{"formula": "elementary step CH3CHCHC* + * → CH2CHCHC* + H* on Ni2Al3(10-11) with Al termination", "xc": "harmonic transition-state theory on rev-vdW-DF2", "remark": "this method missed its lab check on barriers", "log10 of the rate constant of the forward reaction in s⁻¹ at 200 °C": 2.3, "log10 of the rate constant of the forward reaction in s⁻¹ at 300 °C": 4.0, "log10 of the rate constant of the forward reaction in s⁻¹ at 400 °C": 5.2, "base-10 logarithm of the per-site reverse rate constant in s⁻¹ at 300 °C and unit coverages": 0.8}
{"formula": "reaction Cu(hfac)2* → Cu(hfac)* + hfac* on Al-terminated θ-CuAl2(001) precovered with 1.6 CH3CH(CH2)CH3 per nm²", "case": "1.83 nm² cell, hfac: hexafluoroacetylacetonate", "xc": "harmonic transition-state theory on rev-vdW-DF2", "remark": "this method missed its lab check on clean surfaces' barriers; the surface itself rearranges; an adsorbed state may be short-lived; it may split as it lands; the layer has a lower arrangement that the search missed; the saddle has no imaginary mode on a rigid slab; may be too fast, as any rise to the separated fragments isn't counted", "log10 of the rate constant of the forward reaction in s⁻¹ at 200 °C": 12.4, "log10 of the rate constant of the forward reaction in s⁻¹ at 300 °C": 12.4, "log10 of the rate constant of the forward reaction in s⁻¹ at 400 °C": 12.4}
{"formula": "the reaction SiH3N(CH3)2* → N(CH3)2* + SiH3* on Si-terminated NbSi2(10-12) precovered with 5.2 I per nm²", "case": "1.53 nm² cell", "xc": "harmonic transition-state theory on rev-vdW-DF2", "remark": "this method missed its lab check on clean surfaces' barriers; an adsorbed state may be short-lived; the layer rearranges into a higher form than its reference, and a lower one may exist; may be too fast, as any rise to the separated fragments isn't counted; further bonds break past the saddle", "log10 of the rate constant of the forward reaction in s⁻¹ at 200 °C": -2.3, "log10 of the rate constant of the forward reaction in s⁻¹ at 300 °C": 0.2, "log10 of the rate constant of the forward reaction in s⁻¹ at 400 °C": 1.9}
{"formula": "H loss from adsorbed CH3OH to give CH2OH* and H* on Ru(0001) after preadsorption of 1.3 C5H5 per nm²", "case": "slab cell with a surface area of 1.59 nm²", "xc": "harmonic transition-state theory on optB88-vdW//rev-vdW-DF2", "remark": "the same calculation in rev-vdW-DF2 missed its lab check on clean surfaces' barriers", "log10 of the rate constant of the forward reaction in s⁻¹ at 200 °C": 4.9, "log10 of the rate constant of the forward reaction in s⁻¹ at 300 °C": 6.1, "log10 of the rate constant of the forward reaction in s⁻¹ at 400 °C": 7.0, "base-10 logarithm of the per-site reverse rate constant in s⁻¹ at 300 °C and unit coverages": 5.0}
{"formula": "reaction Al(acac)Cl* → AlCl* + acac* on Al/Cu-terminated η2-CuAl(001) (axes b < c < a)", "case": "acac: acetylacetonate", "xc": "harmonic transition-state theory on rev-vdW-DF2", "remark": "this method missed its lab check on barriers", "log10 of the rate constant of the forward reaction in s⁻¹ at 200 °C": -3.2, "log10 of the rate constant of the forward reaction in s⁻¹ at 300 °C": 0.1, "log10 of the rate constant of the forward reaction in s⁻¹ at 400 °C": 2.4, "base-10 logarithm of the per-site reverse rate constant in s⁻¹ at 300 °C and unit coverages": 8.2}
{"formula": "c-C5H5(a) + O(a) → c-[CCHCHCHCH](a) + OH(a) on Ir(100)", "xc": "harmonic transition-state theory on optB88-vdW//rev-vdW-DF2", "remark": "the same calculation in rev-vdW-DF2 missed its lab check on barriers", "200 °C forward rate constant per site at unit coverages, log10(k/s⁻¹)": 1.0, "300 °C forward rate constant per site at unit coverages, log10(k/s⁻¹)": 3.0, "400 °C forward rate constant per site at unit coverages, log10(k/s⁻¹)": 4.4, "base-10 logarithm of the per-site reverse rate constant in s⁻¹ at 300 °C and unit coverages": 7.9}
{"formula": "reaction Sc(Me-amd)Cp2* → Sc(cyclo[CCHCHCHCH])(Me-amd)(Cp)* + H* on Al/Sc-terminated Al3Sc(111) precovered with 15.3 Al per nm²", "case": "2.03 nm² cell, Me-amd: N,N'-dimethylacetamidinate", "xc": "harmonic transition-state theory on r2SCAN+rVV10//rev-vdW-DF2", "remark": "the same calculation in rev-vdW-DF2 missed its lab check on clean surfaces' barriers; the surface itself rearranges; the layer rearranges into a higher form than its reference, and a lower one may exist; the barrier may be too low, as DFT didn't follow the whole path; only an estimate, as no saddle converged; may be too fast, as any rise to the separated fragments isn't counted", "log10 of the rate constant of the forward reaction in s⁻¹ at 200 °C": 5.3, "log10 of the rate constant of the forward reaction in s⁻¹ at 300 °C": 6.3, "log10 of the rate constant of the forward reaction in s⁻¹ at 400 °C": 7.1, "log10 γ at 300 °C, γ = reaction probability per gas-surface collision": -5.4}
{"formula": "reaction Sc(N(CH3)2)3* + H* → Sc(N(CH3)2)2* + HN(CH3)2* on Sc/Si-terminated ScSi(010) (axes c < a < b)", "xc": "harmonic transition-state theory on rev-vdW-DF2", "remark": "this method missed its lab check on barriers; the saddle is only one stage's, and another may be higher; DFT didn't follow the whole path", "200 °C forward rate constant per site at unit coverages, log10(k/s⁻¹)": -7.6, "300 °C forward rate constant per site at unit coverages, log10(k/s⁻¹)": -4.0, "400 °C forward rate constant per site at unit coverages, log10(k/s⁻¹)": -1.6, "base-10 logarithm of the per-site reverse rate constant in s⁻¹ at 300 °C and unit coverages": 7.0}
{"formula": "surface reaction SiHCl3_ads → SiHCl2_ads + Cl_ads on Ti5Si3(0001), Si/Ti termination", "xc": "harmonic transition-state theory on RPBE//rev-vdW-DF2", "remark": "the program warned about an electronic state; the saddle has no imaginary mode on a rigid slab; the barrier may be too low, as DFT didn't follow the whole path; it probably has a faster way to split", "log10 of the rate constant of the forward reaction in s⁻¹ at 200 °C": 11.0, "log10 of the rate constant of the forward reaction in s⁻¹ at 300 °C": 11.3, "log10 of the rate constant of the forward reaction in s⁻¹ at 400 °C": 11.6, "base-10 logarithm of the per-site reverse rate constant in s⁻¹ at 300 °C and unit coverages": -2.6}
{"formula": "Co(CH2CHCH2)(CO)3(ads) → Co(CH2CHCH)(CO)3(ads) + H(ads) on CoSi2(111) (Si termination, Si precoverage 16.1 nm⁻²)", "case": "slab cell with a surface area of 1.49 nm²", "xc": "harmonic transition-state theory on rev-vdW-DF2", "remark": "this method missed its lab check on clean surfaces' barriers; the barrier may be too low, as DFT didn't follow the whole path; may be too fast, as any rise to the separated fragments isn't counted", "log10 of the rate constant of the forward reaction in s⁻¹ at 200 °C": 7.6, "log10 of the rate constant of the forward reaction in s⁻¹ at 300 °C": 8.6, "log10 of the rate constant of the forward reaction in s⁻¹ at 400 °C": 9.2, "log10 γ at 300 °C, γ = reaction probability per gas-surface collision": -1.7}
{"formula": "reaction Rh(CH2CHCH2)3* + O* → Rh(CH2CHCH2)2* + CH2CHCH2O* on the Rh(111) surface", "xc": "harmonic transition-state theory on optB88-vdW//rev-vdW-DF2", "remark": "the same calculation in rev-vdW-DF2 missed its lab check on barriers; a lower path, on which other bonds change too, may exist; the barrier may be far too high, as the path may not begin at the reactant's lowest pose; only an estimate, as no saddle converged", "200 °C forward rate constant per site at unit coverages, log10(k/s⁻¹)": 4.9, "300 °C forward rate constant per site at unit coverages, log10(k/s⁻¹)": 6.3, "400 °C forward rate constant per site at unit coverages, log10(k/s⁻¹)": 7.3}
{"formula": "the reaction Ti(N(CH3)2)3(Cp)* → Ti(cyclo[CCHCHCHCH])(N(CH3)2)3* + H* on Si-terminated C54-TiSi2(111)", "xc": "harmonic transition-state theory on optB88-vdW//rev-vdW-DF2", "remark": "the same calculation in rev-vdW-DF2 missed its lab check on barriers", "log10 of the rate constant of the forward reaction in s⁻¹ at 200 °C": 1.5, "log10 of the rate constant of the forward reaction in s⁻¹ at 300 °C": 3.5, "log10 of the rate constant of the forward reaction in s⁻¹ at 400 °C": 4.8, "log10 γ at 300 °C, γ = reaction probability per gas-surface collision": -5.6}
{"formula": "reaction Ni(acac)2* → Ni(CH3C(O)CC(CH3)O)(acac)* + H* on Al/Ni-terminated NiAl(110) precovered with 1.8 CH3CH(CH2)CH3 per nm²", "case": "1.64 nm² cell, acac: acetylacetonate", "xc": "harmonic transition-state theory on r2SCAN+rVV10//rev-vdW-DF2", "remark": "the same calculation in rev-vdW-DF2 missed its lab check on clean surfaces' barriers; may be too fast, as any rise to the separated fragments isn't counted", "log10 of the rate constant of the forward reaction in s⁻¹ at 200 °C": -11.3, "log10 of the rate constant of the forward reaction in s⁻¹ at 300 °C": -7.3, "log10 of the rate constant of the forward reaction in s⁻¹ at 400 °C": -4.6}
{"formula": "reaction Ni(CO)* → Ni* + CO* on Si-terminated NiSi2(111) precovered with 15.6 Ni per nm²", "case": "slab cell with a surface area of 1.15 nm²", "xc": "harmonic transition-state theory on RPBE//rev-vdW-DF2", "log10 of the rate constant of the forward reaction in s⁻¹ at 200 °C": -0.4, "log10 of the rate constant of the forward reaction in s⁻¹ at 300 °C": 1.8, "log10 of the rate constant of the forward reaction in s⁻¹ at 400 °C": 3.3, "base-10 logarithm of the per-site reverse rate constant in s⁻¹ at 300 °C and unit coverages": 4.9}
{"formula": "reaction TiO(CH3CH(CH3)O)3* → TiO(CH3CH(CH3)O)2* + CH3CH(CH3)O* on N/Ti-terminated TiN(100)", "xc": "harmonic transition-state theory on r2SCAN+rVV10//rev-vdW-DF2", "remark": "the same calculation in rev-vdW-DF2 missed its lab check on barriers", "log10 of the rate constant of the forward reaction in s⁻¹ at 200 °C": -3.4, "log10 of the rate constant of the forward reaction in s⁻¹ at 300 °C": -0.5, "log10 of the rate constant of the forward reaction in s⁻¹ at 400 °C": 1.5, "base-10 logarithm of the per-site reverse rate constant in s⁻¹ at 300 °C and unit coverages": 7.1}
{"formula": "reaction MoCp2* + H* → Mo(Cp)* + CpH* on Si-terminated Mo5Si3(110)", "xc": "harmonic transition-state theory on RPBE//rev-vdW-DF2", "remark": "the saddle is only one stage's, and another may be higher; the barrier may be far too high, as the path may not begin at the reactant's lowest pose; DFT didn't follow the whole path; the saddle is mainly another motion than the bond's breaking", "200 °C forward rate constant per site at unit coverages, log10(k/s⁻¹)": -10.4, "300 °C forward rate constant per site at unit coverages, log10(k/s⁻¹)": -6.4, "400 °C forward rate constant per site at unit coverages, log10(k/s⁻¹)": -3.6, "base-10 logarithm of the per-site reverse rate constant in s⁻¹ at 300 °C and unit coverages": -12.7}
{"formula": "Si3H8* → SiH3SiHSiH3* + H* on Co/Si-terminated CoSi(100) with 1.9 (EtCp) per nm² already adsorbed", "case": "slab cell with a surface area of 1.56 nm²", "xc": "harmonic transition-state theory on rev-vdW-DF2", "remark": "this method missed its lab check on clean surfaces' barriers; it may split as it lands; the barrier may be too high, as the path starts above the reactants' lowest state", "log10 of the rate constant of the forward reaction in s⁻¹ at 200 °C": 8.3, "log10 of the rate constant of the forward reaction in s⁻¹ at 300 °C": 9.3, "log10 of the rate constant of the forward reaction in s⁻¹ at 400 °C": 9.9}
{"formula": "the reaction Ni(EtCp)2* → Ni(EtCp)* + (EtCp)* on Ni/Si-terminated NiSi(111) precovered with 5.2 Cl per nm²", "case": "1.54 nm² cell", "xc": "harmonic transition-state theory on RPBE//rev-vdW-DF2", "remark": "the layer rearranges into a higher form than its reference, and a lower one may exist; the search may have missed a lower arrangement of the layer; a lower path may have been missed; DFT didn't follow the whole path; the saddle is mainly another motion than the bond's breaking; may be too fast, as any rise to the separated fragments isn't counted; the reactant is unbound in this method, so this means little", "log10 of the rate constant of the forward reaction in s⁻¹ at 200 °C": -3.8, "log10 of the rate constant of the forward reaction in s⁻¹ at 300 °C": -1.0, "log10 of the rate constant of the forward reaction in s⁻¹ at 400 °C": 1.0}
{"formula": "reaction Ru(EtCp)2* → Ru(cyclo[C(CHCH3)CHCHCHCH])(EtCp)* + H* on Al-terminated RuAl(100) precovered with 1.9 CH3CH(CH2)CH3 per nm²", "case": "slab cell with a surface area of 1.61 nm²", "xc": "harmonic transition-state theory on RPBE//rev-vdW-DF2", "remark": "may be too fast, as any rise to the separated fragments isn't counted; the reactant is unbound in this method, so this means little", "log10 of the rate constant of the forward reaction in s⁻¹ at 200 °C": -2.1, "log10 of the rate constant of the forward reaction in s⁻¹ at 300 °C": 0.4, "log10 of the rate constant of the forward reaction in s⁻¹ at 400 °C": 2.2}
{"formula": "reaction Co(tmeda)(CH3)Cl* + H* → Co(tmeda)Cl* + CH4* on Al/Co-terminated CoAl(110)", "case": "tmeda: tetramethylethylenediamine", "xc": "harmonic transition-state theory on RPBE//rev-vdW-DF2", "remark": "the path's real top is probably higher; only an estimate, as no saddle converged; further bonds break past the saddle", "200 °C forward rate constant per site at unit coverages, log10(k/s⁻¹)": 2.6, "300 °C forward rate constant per site at unit coverages, log10(k/s⁻¹)": 4.6, "400 °C forward rate constant per site at unit coverages, log10(k/s⁻¹)": 6.1, "base-10 logarithm of the per-site reverse rate constant in s⁻¹ at 300 °C and unit coverages": -7.5}
{"formula": "CH2NH2* → CH2NH* + H* on Pt(111)", "xc": "harmonic transition-state theory on RPBE//rev-vdW-DF2", "log10 of the rate constant of the forward reaction in s⁻¹ at 200 °C": 0.9, "log10 of the rate constant of the forward reaction in s⁻¹ at 300 °C": 3.1, "log10 of the rate constant of the forward reaction in s⁻¹ at 400 °C": 4.6, "base-10 logarithm of the per-site reverse rate constant in s⁻¹ at 300 °C and unit coverages": 6.7}
{"formula": "the reaction AlI3* → AlI2* + I* on Al-terminated Al3Ti(110) precovered with 3.6 N(CH3)2 per nm²", "case": "1.4 nm² cell", "xc": "harmonic transition-state theory on RPBE//rev-vdW-DF2", "remark": "the layer rearranges into a higher form than its reference, and a lower one may exist; the barrier may be too high, as the path starts above the reactants' lowest state; the saddle has no imaginary mode on a rigid slab; may be too fast, as any rise to the separated fragments isn't counted; the reactant is unbound in this method, so this means little", "log10 of the rate constant of the forward reaction in s⁻¹ at 200 °C": 1.1, "log10 of the rate constant of the forward reaction in s⁻¹ at 300 °C": 3.0, "log10 of the rate constant of the forward reaction in s⁻¹ at 400 °C": 4.3}
{"formula": "WCl6* → WCl5* + Cl* step on Si-terminated t-WSi2(112) at a N(CH3)2 precoverage of 3.2 nm⁻²", "case": "slab cell with a surface area of 1.24 nm²", "xc": "harmonic transition-state theory on RPBE//rev-vdW-DF2", "remark": "it may split as it lands; may be too fast, as any rise to the separated fragments isn't counted", "log10 of the rate constant of the forward reaction in s⁻¹ at 200 °C": 12.9, "log10 of the rate constant of the forward reaction in s⁻¹ at 300 °C": 12.8, "log10 of the rate constant of the forward reaction in s⁻¹ at 400 °C": 12.7}
{"formula": "HCN(ads) → CH(ads) + N(ads) on TaSi2(10-12) (Si termination, Si precoverage 7.9 nm⁻²)", "case": "slab cell with a surface area of 1.53 nm²", "xc": "harmonic transition-state theory on optB88-vdW//rev-vdW-DF2", "remark": "the same calculation in rev-vdW-DF2 missed its lab check on clean surfaces' barriers", "log10 of the rate constant of the forward reaction in s⁻¹ at 200 °C": 1.7, "log10 of the rate constant of the forward reaction in s⁻¹ at 300 °C": 3.7, "log10 of the rate constant of the forward reaction in s⁻¹ at 400 °C": 5.1, "log10 γ at 300 °C, γ = reaction probability per gas-surface collision": -1.2}
{"formula": "reaction MoH2(EtCp)2* → MoH2(cyclo[C(CHCH3)CHCHCHCH])(EtCp)* + H* on Mo(110)", "xc": "harmonic transition-state theory on r2SCAN+rVV10//rev-vdW-DF2", "remark": "the same calculation in rev-vdW-DF2 missed its lab check on barriers; an adsorbate's ring lies on the surface, and has nearly left its metal; it probably has a faster way to split", "log10 of the rate constant of the forward reaction in s⁻¹ at 200 °C": 10.7, "log10 of the rate constant of the forward reaction in s⁻¹ at 300 °C": 11.1, "log10 of the rate constant of the forward reaction in s⁻¹ at 400 °C": 11.3, "base-10 logarithm of the per-site reverse rate constant in s⁻¹ at 300 °C and unit coverages": 2.7}
{"formula": "reaction Ti(N(CH3)2)2Cl2* → Ti(N(CH3)2)Cl2* + N(CH3)2* on Al-terminated γ-TiAl(110) precovered with 6.6 H per nm²", "case": "slab cell with a surface area of 1.37 nm²", "xc": "harmonic transition-state theory on RPBE//rev-vdW-DF2", "remark": "the layer rearranges into a lower form than its reference; counts from the reactant's rearranged layer; may be too fast, as any rise to the separated fragments isn't counted", "log10 of the rate constant of the forward reaction in s⁻¹ at 200 °C": 6.5, "log10 of the rate constant of the forward reaction in s⁻¹ at 300 °C": 7.8, "log10 of the rate constant of the forward reaction in s⁻¹ at 400 °C": 8.7}
{"formula": "reaction SiClN(CH3)2(a) → SiN(CH3)2(a) + Cl(a) on RhSi(011) in the MnP structure with Si termination (axes b < a < c)", "xc": "harmonic transition-state theory on RPBE//rev-vdW-DF2", "log10 of the rate constant of the forward reaction in s⁻¹ at 200 °C": 5.1, "log10 of the rate constant of the forward reaction in s⁻¹ at 300 °C": 6.5, "log10 of the rate constant of the forward reaction in s⁻¹ at 400 °C": 7.4, "base-10 logarithm of the per-site reverse rate constant in s⁻¹ at 300 °C and unit coverages": 8.5}
{"formula": "RuF5(ad) → RuF4(ad) + F(ad) on RuSi(110) (CsCl prototype, Ru/Si-terminated) with N(CH3)2 precoverage 3.1 nm⁻²", "case": "slab cell with a surface area of 0.97 nm²", "xc": "harmonic transition-state theory on RPBE//rev-vdW-DF2", "remark": "an adsorbed state may be short-lived; the saddle has no imaginary mode on a rigid slab; may be too fast, as any rise to the separated fragments isn't counted", "log10 of the rate constant of the forward reaction in s⁻¹ at 200 °C": 9.5, "log10 of the rate constant of the forward reaction in s⁻¹ at 300 °C": 10.1, "log10 of the rate constant of the forward reaction in s⁻¹ at 400 °C": 10.5}
{"formula": "reaction (MeCp)* → cyclo[C(CH2)CHCHCHCH]* + H* on Si-terminated ZrSi2(021) (axes c < a < b)", "xc": "harmonic transition-state theory on r2SCAN+rVV10//rev-vdW-DF2", "remark": "the same calculation in rev-vdW-DF2 missed its lab check on barriers", "log10 of the rate constant of the forward reaction in s⁻¹ at 200 °C": 1.9, "log10 of the rate constant of the forward reaction in s⁻¹ at 300 °C": 3.7, "log10 of the rate constant of the forward reaction in s⁻¹ at 400 °C": 5.0, "base-10 logarithm of the per-site reverse rate constant in s⁻¹ at 300 °C and unit coverages": -1.7}
{"formula": "elementary step SiH3Cl(ads) → SiH2Cl(ads) + H(ads) on PF3-precovered (2.9 nm⁻²) δ-Ni2Si(100) with Ni termination, indexed in the b < a < c setting", "case": "slab cell with a surface area of 1.05 nm²", "xc": "harmonic transition-state theory on optB88-vdW//rev-vdW-DF2", "remark": "the same calculation in rev-vdW-DF2 missed its lab check on clean surfaces' barriers; an adsorbed state may be short-lived; it may split as it lands", "log10 of the rate constant of the forward reaction in s⁻¹ at 200 °C": 13.0, "log10 of the rate constant of the forward reaction in s⁻¹ at 300 °C": 13.0, "log10 of the rate constant of the forward reaction in s⁻¹ at 400 °C": 13.0}
{"formula": "the reaction Si3H8* → SiH3SiH2* + SiH3* on Si-terminated tetragonal MoSi2(112) precovered with 2.4 (CH3)3CN per nm²", "case": "1.65 nm² cell", "xc": "harmonic transition-state theory on rev-vdW-DF2", "remark": "this method missed its lab check on clean surfaces' barriers; the barrier may be too high, as the path starts above the reactants' lowest state; the layer rearranges into a higher form than its reference, and a lower one may exist; only an estimate, as no saddle converged", "log10 of the rate constant of the forward reaction in s⁻¹ at 200 °C": -3.8, "log10 of the rate constant of the forward reaction in s⁻¹ at 300 °C": -1.1, "log10 of the rate constant of the forward reaction in s⁻¹ at 400 °C": 0.8, "base-10 logarithm of the per-site reverse rate constant in s⁻¹ at 300 °C and unit coverages": -4.3, "log10 of the reactive uptake coefficient at 300 °C, excluding site blocking by the layer": -14.4}